SrLiSeI in R-3m / r²SCAN+rVV10 / monolayer ionization potential 6.93 eV / electron affinity of an isolated layer 3.30 eV / out-of-plane distance between a layer's outermost nuclei 10.93 angstrom / monolayer strain on release from the crystal 0.0 % / stacking period per layer in the parent crystal 14.37 angstrom / closest interlayer contact distance 4.30 angstrom